Q: What does r²SCAN give for the neutral oxygen self-interstitial in O9RuSr3Zr2 (P4/mmm, tetragonal) (30-atom cell)?
A: The maximum host-atom displacement is 0.333 Å.

Task: estimate the r²SCAN result for the neutral oxygen self-interstitial in OZr4 (R-3, rhombohedral) (30-atom cell).
Answer: maximum host-atom displacement 0.045 Å

Task: estimate the r²SCAN result for a neutral H interstitial in MoCr4Pt (F-43m) (24-atom cell).
Answer: maximum host-atom displacement 0.123 Å

Q: What does GGA-PBEsol give for the neutral arsenic self-interstitial in AsCoPd5 (P4/mmm, tetragonal) (28-atom cell)?
A: The maximum host-atom displacement is 2.193 Å.

Q: What does r²SCAN give for a neutral O interstitial in Fe2P2O7 (P21/c) (44-atom cell)?
A: The maximum host-atom displacement is 1.386 Å.

Task: estimate the r²SCAN result for the neutral iridium self-interstitial in Ir2Si2Sr (I4/mmm, tetragonal) (25-atom cell).
Answer: maximum host-atom displacement 0.528 Å

Task: estimate the r²SCAN result for the neutral calcium self-interstitial in CaSe4Y2 (P2/m, monoclinic) (28-atom cell).
Answer: maximum host-atom displacement 0.081 Å

Q: What does r2SCAN+rVV10 give for a neutral tantalum antisite on the tellurium site (site 3 of 4) in Se2Ta2Te4W (P3m1, trigonal) (36-atom cell)?
A: The maximum host-atom displacement is 0.213 Å.

Q: What does r²SCAN give for neutral interstitial hydrogen in O6SnSr4 (R-3c, rhombohedral) (44-atom cell)?
A: The maximum host-atom displacement is 0.259 Å.

Q: What does r²SCAN give for the neutral gold self-interstitial in Au4BiIn7 (P-43m, cubic) (24-atom cell)?
A: The maximum host-atom displacement is 0.181 Å.

Q: What does r²SCAN give for the neutral cesium self-interstitial in As3CsMg2Zn2 (P-4m2, tetragonal) (32-atom cell)?
A: The maximum host-atom displacement is 0.393 Å.

Q: What does r²SCAN give for the neutral silver self-interstitial in AgAu8In2 (Immm, orthorhombic) (33-atom cell)?
A: The maximum host-atom displacement is 0.196 Å.

Task: estimate the r²SCAN result for the neutral barium vacancy in ordered Ba0.5Sr0.5Ge (Pmc21, orthorhombic) (32-atom cell).
Answer: maximum host-atom displacement 0.192 Å

Q: What does r²SCAN give for neutral interstitial lithium in Al2As6Ga3In (P1, triclinic) (36-atom cell)?
A: The maximum host-atom displacement is 0.101 Å.

Q: What does r²SCAN give for a neutral nitrogen antisite on the boron site in As2BGa3N2 (Cm, monoclinic) (32-atom cell)?
A: The maximum host-atom displacement is 0.200 Å.

Q: What does r²SCAN give for the neutral sulfur self-interstitial in ordered Hg0.75Zn0.25S (P-43m, cubic) (32-atom cell)?
A: The maximum host-atom displacement is 1.208 Å.

Q: What does r²SCAN give for neutral interstitial oxygen in AlPt2 (I4/mmm, tetragonal) (27-atom cell)?
A: The maximum host-atom displacement is 0.368 Å.

Task: estimate the HSE06 result for a neutral Cl interstitial in K2NaSbCl6 (R3) (30-atom cell).
Answer: maximum host-atom displacement 2.045 Å

Task: estimate the r²SCAN result for the neutral aluminum self-interstitial in ordered In0.875Al0.125As0.375Sb0.625 (P3m1, trigonal) (48-atom cell).
Answer: maximum host-atom displacement 0.337 Å

Task: estimate the r²SCAN result for a neutral Ru interstitial in Ru3Te8 (R-3) (33-atom cell).
Answer: maximum host-atom displacement 0.085 Å

Q: What does r²SCAN give for neutral interstitial oxygen in CrPTa (P31m, trigonal) (27-atom cell)?
A: The maximum host-atom displacement is 0.486 Å.

Task: estimate the r2SCAN+D3(BJ) result for the neutral mercury vacancy in Hg2SO4 (mercury(I) sulfate) (P2/c, monoclinic) (28-atom cell).
Answer: maximum host-atom displacement 0.595 Å

Q: What does r²SCAN give for neutral interstitial hydrogen in ordered In0.75Al0.25P (R-3m, rhombohedral) (32-atom cell)?
A: The maximum host-atom displacement is 0.616 Å.

Task: estimate the r²SCAN result for the neutral ruthenium vacancy in CoGaRuV (P4mm, tetragonal) (32-atom cell).
Answer: maximum host-atom displacement 0.132 Å